## subsurface O interstitial in TiN(100), most stable subsurface site at depths of 2.15 to 4.3 Å, 1.4 O per nm²
rev-vdW-DF2 results
largest displacement of a host atom: 0.42 Å
strain energy of the host lattice: 2.88 eV

## amorphous Ga2O3, Ga atom (bonded to 4 O; 3.40 Å from the defect) at interstitial H (charge -1; as a hydroxyl; nearest metals Ga at 2.4 Å, Ga at 2.6 Å, Ga at 2.8 Å, Ga at 2.8 Å and Ga at 2.9 Å)
r2SCAN results
remark: not checked against measurements; a learned potential made the glass; metals trap two of the electrons; without the cell's charged background, about 0.2 eV higher per unit of positive charge; with the core hole its sign may differ
initial-state Ga 1s binding-energy shift (relative to its element's mean in the defect-free film): 0.15 eV
initial-state Ga 1s binding-energy shift (relative to the same atom without the defect): -0.11 eV

## polar Pca2₁ ZrO2 with cation-site fractions of 6.25% Zn and 6.25% Mo, zero external stress, single Zr28Zn2Mo2O64 SQS cell, concerted ferroelectric switching via tetragonal geometry
r²SCAN+rVV10 results
remark: the tetragonal structure is distorted
volume per cation site (at the transition state): 33.96 Å³
calculated band gap (at the transition state): 2.40 eV

## Co [P6_3/mmc, no. 194], bound vacancy–helium pair, spin-polarized ferromagnetic, He occupying a vacancy with 12 nearest Co, vacancy formation energy added, He drawn from gaseous He
RPBE results
remark: not checked against measurements
solution energy (without zero-point energy): 4.02 eV
solution energy (with zero-point energy): 4.09 eV

## CH4 adsorbed on Si-terminated MnP-type RhSi(011) (axes b < a < c) precovered with 8.8 CH3 per nm², simulation cell of 1.58 nm² in the surface plane
RPBE//rev-vdW-DF2 results
remark: the same calculation in rev-vdW-DF2 missed its lab check on clean surfaces; the layer rearranges into a lower form than its reference; the search may have missed a lower arrangement of the layer
adsorption energy (negative if bound): 0.06 eV
change in adsorption energy from the clean surface (positive if weaker): -0.03 eV

## an intermediate of the gas-phase ligand exchange Mo((CH3)3CN)2(N(CH3)2)2 + AlH3 → MoH((CH3)3CN)2(N(CH3)2) + AlH2(N(CH3)2), singlet, with both the old and the new bonds
PW6B95-D3(BJ)//ωB97X-D3(BJ) results
remark: not checked against measurements
enthalpy at 298 K relative to the separated reactants: -148.0 kJ/mol

## GaP, P monovacancy, total spin moment of 1 μB in the -2 charge state and 0 μB in the -3 charge state
HSE06 results
remark: one charge is never the lowest (negative U); the same atoms are lower as another defect; the carrier changes its orbital on the way; such barriers missed their lab check, and real ones can be far lower
classical capture barrier from the configuration-coordinate curves (electron capture at charge -2): 0.03 eV
Marcus capture barrier (electron capture at charge -2): 0.03 eV

## hexagonal La2O3, Y–Si complex (Y_La–Si_La), charge 0, spin 1/2, about Cs symmetry, nucleus: La with 7 O at 2.37 to 2.83 Å, 5.2 Å from the atom with the most spin
r²SCAN on HSE06 geometries results
remark: this charge is never the stable one
net spin on the atom (in its Voronoi cell): 0.054 electrons